DFT results

- atomic F on the Si-terminated C49-TiSi2(021) surface, axes a < c < b, the most weakly bound atom of an adsorbed layer of 4.9 F atoms/nm² (4 per cell), with the others left on the surface, most stable site: rev-vdW-DF2 (remark: the real surface would probably be partly covered by its own adatoms) lowest of the three vibrational frequencies of F (host atoms fixed) 88 cm^-1, middle of the three vibrational frequencies of F (host atoms fixed) 99 cm^-1, ν_max(F) (highest of 3 modes, fixed host) 588 cm^-1
- a-InGaO (In:Ga = 1:2), O atom (bonded to 2 In and 1 Ga; 2.51 Å from the defect) at interstitial H (charge +1; as a hydroxyl; nearest metals Ga at 2.3 Å, In at 2.6 Å, In at 2.6 Å, Ga at 2.7 Å and Ga at 2.7 Å): r2SCAN meta-GGA (remark: not checked against measurements; a learned potential made the glass; without the cell's charged background, about 0.2 eV higher per unit of positive charge; with the core hole its sign may differ) initial-state O 1s core-level shift (CLS) from the mean O binding energy in the defect-free film 0.08 eV, O 1s BE shift (initial state only, same atom, defective minus pristine) 0.02 eV